{"formula": "glassy SnO2", "case": "reaction Sn-O + H2O → Sn-OH + H-O of one molecule with one Sn-O bond, lowest located in a site search for this bond type", "xc": "r²SCAN+rVV10", "remark": "barely checked against measurements; a learned potential made the glass; probably about 0.2 eV too low, to judge by coupled cluster on molecules; the search is unsure in glasses with a metal; the molecule may have easier ways to react; the attacked bond doesn't fully break", "transition-state energy (relative to the free gas and the empty glass) [eV]": -0.77}
{"formula": "α-cristobalite SiO2(101) with 4.9 single silanols per nm²", "case": "reaction O-Ni(C5H5)* + H2S → O-Ni(SH)* + CpH (co-reactant's ligand exchange; following O-H* + NiCp2 → O-Ni(C5H5)* + CpH; the grafted Ni is bonded to one O of the surface), 1.63 nm² cell", "xc": "HSE06-D3(BJ)//r²SCAN+rVV10", "remark": "r2SCAN+rVV10 missed its lab check on barriers; a spin crossing wasn't calculated", "transition-state energy (relative to the separated reactants) [eV]": 0.98, "reverse barrier (from the adsorbed products) [eV]": 1.18, "overall barrier (largest rise from any state to a later one, desorption included) [eV]": 1.38}
{"formula": "organosilicate glass (SiCOH) with CH3/Si = 1 (Si22C22O33H66 model)", "case": "reaction Si-O + CH3OH → Si-OCH3 + H-O of one molecule with one Si-O bond, one typical bond, r = 1.63 Å, θ(Si–O–Si) = 130°, nearest neighbors of attacked Si: 3 O and 1 C, of leaving O: 2 Si", "xc": "r²SCAN+rVV10", "remark": "barely checked against measurements; the glass is a bond-switching model; probably about 0.2 eV too low, to judge by coupled cluster on molecules", "transition-state energy (relative to the free gas and the empty glass) [eV]": 1.40, "activation barrier (from the molecule's lowest state beside the bond) [eV]": 1.89}
{"formula": "glassy Si4O5N2", "case": "reaction Si-N + HBr → Si-Br + H-N of one molecule with one Si-N bond, 3 typical bonds, averaged", "xc": "r²SCAN on r²SCAN+rVV10 geometries", "remark": "barely checked against measurements; a learned potential made the glass; probably about 0.2 eV too low, to judge by coupled cluster on molecules; many such bonds gave no path; at some sites the attacked bond doesn't fully break", "transition-state energy (relative to the free gas and the empty glass) [eV]": 2.04, "activation barrier (from the molecule's lowest state beside the bond) [eV]": 1.68}
{"formula": "glassy ZrO2", "case": "reaction Zr-O + HBr → Zr-Br + H-O of one molecule with one Zr-O bond, lowest located in a site search for this bond type", "xc": "rev-vdW-DF2 on r²SCAN+rVV10 geometries", "remark": "barely checked against measurements; a learned potential made the glass; probably about 0.2 eV too low, to judge by coupled cluster on molecules; the search is unsure in glasses with a metal; the molecule may have easier ways to react", "transition-state energy (relative to the free gas and the empty glass) [eV]": 1.27}
{"formula": "BPSG dielectric containing three boron and two phosphorus atoms per 14 silicon atoms (represented by Si28B6P4O75)", "case": "reaction B-O + HBr → B-Br + H-O of one molecule with one B-O bond, 3 typical bonds, averaged", "xc": "r²SCAN on r²SCAN+rVV10 geometries", "remark": "barely checked against measurements; the glass is a bond-switching model; probably about 0.2 eV too low, to judge by coupled cluster on molecules; at some sites the attacked bond doesn't fully break; at some sites a higher saddle may lie on the way", "transition-state energy (relative to the free gas and the empty glass) [eV]": 1.75, "activation barrier (from the molecule's lowest state beside the bond) [eV]": 1.41}
{"formula": "glassy GeSe", "case": "reaction Ge-Se + HF → Ge-F + H-Se of one molecule with one Ge-Se bond, one typical site, bond length 2.37 Å, attacked Ge bound to 2 Se and 2 Ge, leaving Se bound to 2 Ge with a bond angle of 107°", "xc": "r²SCAN on r²SCAN+rVV10 geometries", "remark": "barely checked against measurements; a learned potential made the glass; probably about 0.2 eV too low, to judge by coupled cluster on molecules", "transition-state energy (relative to the free gas and the empty glass) [eV]": 1.22}
{"formula": "hydrogenated amorphous silicon carbonitride (SiCN:H) with 21% H (modelled as Si46N32C26H28)", "case": "reaction Si-H + H2 → Si-H + H2 of one molecule with one Si-H bond, at one 1.47 Å bond picked for a low transition state, with the attacked Si bonded to 1 H, 2 N and 1 C, and the leaving H to 1 Si", "xc": "PBE0-D3(BJ) on r²SCAN+rVV10 geometries", "remark": "barely checked against measurements; the glass is a bond-switching model; this glass's gap and easiest reactions may be those of defects; probably about 0.2 eV too low, to judge by coupled cluster on molecules; the highest of 2 saddles; the H passes by way of another atom", "transition-state energy (relative to the free gas and the empty glass) [eV]": 2.05, "activation barrier (from the molecule's lowest state beside the bond) [eV]": 1.37}